{"formula": "rubidium hexafluoronickelate(IV)", "sg": "Fm-3m", "xc": "r2SCAN, of the electrons alone, at long wavelengths", "refractive index": 1.498, "birefringence": 0.000}
{"formula": "Cu3N", "sg": "Pm-3m", "xc": "r2SCAN, of the electrons alone, at long wavelengths", "refractive index": 3.540, "birefringence": 0.000}